Computed values

Crystal	Symmetry	Case	Method	Remark	Result
near-interface oxygen vacancy in a-HfO2/a-In3GaZn2O8	-	z = 2.0 Å into amorphous HfO2, with z = 0 at interface 1	HISS	one site in one model; shallow levels aren't counted; a lower structure may be missing	stable charge across the gap of amorphous In3GaZn2O8 2 e
2D SnSe (monolayer, SnS prototype)	-	uniaxial strain ε = +2% (armchair), other in-plane axis fixed, optimized from a polar initial guess	HSE06 on r2SCAN+rVV10 geometries	not checked against measurements	in-plane 2D polarization 330 pC/m; effective charge of a metal atom over its polar displacement 4.7 e
Si(100)-(2×1) with H-Si-Si-H surface dimers	-	reaction Si-H* + HfBr4 → Si-HfBr3* + HBr (ligand exchange on a hydrogen-ended surface), lateral cell area of 1.18 nm²	HSE06-D3(BJ)//r2SCAN+rVV10	not checked against measurements	adsorption energy before reaction (negative if bound) -0.77 eV; reaction energy (from the separated reactants to the separated products) 1.05 eV; reaction energy (from the separated reactants to the adsorbed products, before desorption) 0.61 eV; desorption energy of the gaseous product 0.44 eV
V substituting for W in amorphous W2N	-	mean value over the sites sampled	RPBE on r2SCAN geometries	not checked against measurements; a learned potential made the glass	substitution energy (against bulk V and bulk W) -0.60 eV
TiBr* → Ti* + Br* step on silicon-terminated C54-TiSi2(111)	-	-	r2SCAN+rVV10//rev-vdW-DF2	the same calculation in rev-vdW-DF2 missed its lab check; the top lies below the separated reactants or products	activation barrier from the adsorbed reactant 0.94 eV
Ru/o-Hf0.5Zr0.5O2/Ru stack in short circuit ((111)-oriented Pca2_1 film, (0001)-oriented metal)	-	6 cation planes thick, ordered alloy, hcp Ru strained to fit the film, abrupt single-domain model, polarization counted from cubic fluorite, with W in place of all the outermost cations and 1 O added for each outermost cation at its top interface, polarized away from the top interface, at the interface that the polarization points away from	r2SCAN+rVV10	not checked against measurements; the film became distorted at an interface; the film reconstructed here	distance from the film's outermost cations to the electrode's first plane 3.57 Å; buckling of the electrode's first plane 0.13 Å; Bader charge of the nearer half of the electrode 3.81 e/nm²; mean Bader charge of the film's outermost O -0.95 e; greatest height of the film's O beyond its outermost cations 1.93 Å
clean m-HfO2(-111)	-	F atom (in C5HF6O2; bonded to C, and to Hf of the surface) of reacted hexafluoroacetylacetone (enol) (split into C5HF6O2 (on Hf) and H (on O)), coverage = 0.76/nm2	r2SCAN+rVV10	other products may be lower	bond length F-C 1.38 Å; bond length F-Hf (to the surface) 2.48 Å; height above the adsorbate-free surface's top heavy atom 1.3 Å
C_Si defect 2.6 Å beneath the Si/Ti-terminated (0001) surface of Ti5Si3	-	-	rev-vdW-DF2	this method missed its lab check on pure metals	substitution energy (C taken from gaseous CH4 minus 2 H2, Si returned to solid Si) 2.76 eV; segregation energy (from the like site 5.1 Å deep, negative if this site is favored) -0.08 eV
amorphous GaZnO_x (Ga/Zn = 1/1)	-	Zn atom (bonded to 4 O; 3.48 Å from the defect) at an O vacancy (charge +2; the missing O was bonded to 1 Ga and 2 Zn; nearest metals Ga at 1.8 Å, Zn at 2.1 Å, Zn at 2.2 Å, Ga at 3.2 Å and Zn at 3.5 Å)	HSE06 on r2SCAN geometries	such values missed their lab check; a learned potential made the glass	quadrupole coupling C_Q of ⁶⁷Zn -20.8 MHz
H-covered 4H-SiC(000-1) with bilayer steps, apart from the reacting sites	-	reaction PH3(g) → PH2* + H* (dissociative adsorption) at two neighbouring atoms of a step's edge (bare Si and bare Si), lateral cell area of 2.62 nm²	RPBE//r2SCAN+rVV10	r2SCAN+rVV10 missed its lab check on barriers; a barrierless path may exist; a spin crossing wasn't calculated; a structure isn't fully relaxed; its electronic state is in doubt	transition-state energy (relative to the separated reactants) 0.12 eV
surface dissociation step CH2C(N)N* + * → CH2CN* + N* on Ni/Si-terminated NiSi(111)	-	-	r2SCAN+rVV10//rev-vdW-DF2	not checked against measurements	reaction energy (each species adsorbed separately) 0.07 eV
low-density amorphous InGaZnO4 (5.24 g/cm³)	-	Zn atom (bonded to 4 O; 3.97 Å from the defect) at an O vacancy (charge 0; the missing O was bonded to 2 In and 1 Ga; nearest metals In at 1.7 Å, In at 1.8 Å, Ga at 2.2 Å, Ga at 2.9 Å and In at 3.4 Å)	DFT (r2SCAN)	not checked against measurements; a learned potential made the glass; with the core hole its sign may differ	initial-state Zn 1s binding-energy shift (relative to its element's mean in the defect-free film) 0.10 eV; initial-state Zn 1s binding-energy shift (relative to the same atom without the defect) -0.09 eV
zinc-blende SiGe	F-43m	interstitial F, an ordered alloy, charge 0, spin 1/2, about Cs symmetry, nucleus: Ge with 4 Si at 2.38 to 2.41 Å, 3.26 Å from the atom with the most spin	DD-PBE0 on HSE06 geometries	this charge is never the stable one	net spin on the atom (in its Voronoi cell) 0.017 electrons
reaction cyclo[CH(SiCl2)CHCHCHCH]* → cyclo[CH(SiCl)CHCHCHCH]* + Cl* on Si-terminated hexagonal MoSi2(10-11)	-	-	rev-vdW-DF2	this method missed its lab check	activation barrier from the adsorbed reactant 0.12 eV
gas-phase dissociative electron attachment e⁻ + Ga(tBu)2 → Ga(tBu) + tBu⁻	-	-	r2SCAN-D4//ωB97X-D3(BJ)	not checked against measurements	thermochemical threshold energy at 0 K 1.19 eV
an isolated pair of neutral K and Ti atoms	-	lowest electronic state found, spin-unrestricted	scalar-relativistic ωB97M-V	unlike r2SCAN's	net number of unpaired spins (0.3 Å apart) 1